DFT results

[LAK] TaTiGe2Si2 (F222): calculated energy gap = 0.00 eV
[DFT (PBEsol)] NaW2O6 (Fm-3m): electronic density of states near the Fermi level (within about 0.2 eV) = 0.145 states/eV per atom